DFT results

Formula & Symmetry & Method & Remark & Mixing energy relative to CsCl and CsBr in the Pm-3m structure [meV/atom] \\
\hline
Cs₃BrCl₂ & No. 164 & GGA-PBE & doubtful: it includes the strain energy of another functional's geometry & 4.934 \\